First-principles data

polar orthorhombic (Pca21) ZrO2 with Ce on 12.5% of the cation sites, (111) film at -2% biaxial strain, one quasi-random Zr28Ce4O64 cell, single domain, axis 1 the long one and 3 along the polarization as counted from fluorite; r2SCAN+rVV10; clamped-ion piezoelectric stress constant e33: 0.66 C/m2; e33 (internal-strain contribution): -3.08 C/m2; clamped-ion elastic stiffness C33: 435 GPa